Computed values

CH3CH2OH adsorbed on clean TaC(100), coverage 0.78 × 10¹⁴ cm⁻², molecular state by rev-vdW-DF2 → shortest interfacial O-Ta bond, adsorbate O to substrate Ta 2.31 Å